Zr3S3Se2Te (space group Cm, No. 8), -0.75% (001) biaxial strain | HSE06+D3(BJ) | computed band gap: 0.4 eV
BaSn2O3 (space group C2/c, No. 15), [001]–[010] shear strain: +2.25% | HSE06 hybrid DFT | computed smallest direct gap: 2.223 eV